Calculated properties

Within r²SCAN linear response, TlOsO3 (R-3) (transition: Néel) is found to have a Néel temperature in the mean-field approximation (linear response) of 975 K, a Curie-Weiss temperature from linear response of -1045 K, a linear-response magnon bandwidth W of 222 meV and a linear-response magnon speed of 81.5 km/s.